Computed values

crystal; symmetry; system; functional; remark; result; expt.
MnFe3PtNi3; Cm, No. 8; -; DFT-HSE06; not the ground state; theoretical band gap 0.0 eV; -
brookite TiO2(010) slab; Pbca, No. 61; 9.2-Å-thick slab; SCAN; -; ionization potential (IP) 8.3 eV; TiO2 (phase not stated): ionisation energy = 7.3 eV
Sc2Ti2Sn2O(100) slab; I4/mmm, No. 139; 10.3-Å-thick slab; DFT-r2SCAN; -; γ_surf 1.4 J m-2; -
BiAlTe3(010) slab; P2_1/m, No. 11; 4.1-Å-thick slab; DFT-HSE06; -; theoretical band gap 2.4 eV; -
Mn4Fe2PtNi3; P4mm; (110) surface, 6.0 Å film; HISS; doubtful; E_vac − E_F 4.2 eV; -
TaNiGe(010) slab; Pnma, No. 62; 3.7-Å-thick slab; PET-OMat-S (machine-learned potential); -; γ_surf 1.9 J m-2; -
IrRh; Pmmn; (110) surface, 6.6 Å film; DFT-r2SCAN; -; E_vac − E_F 5.2 eV; -
ZrVCu2Ge4; P4mm, No. 99; point defect Ga(Ge) (next to 4 Cu and 4 V), on 1 of 16 sublattice sites; DFT (LDA); doubtful: it includes the strain energy of another functional's geometry; substitutional energy -0.1 eV; -